* elemental silicon (No. 227), undissociated screw dislocation with interstitial Hf at its core,, Burgers vector 1/2⟨110⟩, line along ⟨110⟩, core structure: glide set, reconstructed with a double period, one defect per 15.4 Å of line: r²SCAN (remark: not checked against measurements) (+1/0) transition level above the bulk valence band maximum for the defect in bulk material 0.63 eV, (0/-1) transition level above the bulk valence band maximum for the defect in bulk material 0.72 eV
* the reaction CH3OH* → CH3* + OH* on Mo(110) precovered with 2.3 (EtCp) per nm², 1.75 nm² cell: harmonic transition-state theory on RPBE//rev-vdW-DF2 (remark: the reactant is unbound in this method, so this means little) log10(k1/s⁻¹), forward step, T = 200 °C -2.7, log10(k1/s⁻¹), forward step, T = 300 °C -0.1, log10(k1/s⁻¹), forward step, T = 400 °C 1.8
* Pb2ZrTiO6 (R3m), interstitial Au, with the pure elements as reservoirs: rev-vdW-DF2 with HSE06 band edges (remark: a lower state may be missing; not checked against measurements) energy of defect formation with the Fermi level at the gap centre 3.56 eV, energetically most favorable charge state, Fermi level halfway between VBM and CBM 1 e
* ordered In0.5Ga0.5As, recoil event initiated on the arsenic sublattice, zinc blende, CuAu-type order, NN shell 2 Ga + 2 In, N = 144 atoms, 0 K, recoil at ~3° to [-1-1-1] and 2° to the nearest bond, impact parameter 0.1 Å w.r.t. the In atom 2.6 Å ahead, one trajectory, E_recoil = 11.9 eV: PBEsol on r²SCAN geometries (remark: not checked against measurements) E_stored (relaxed defect configuration) 4.10 eV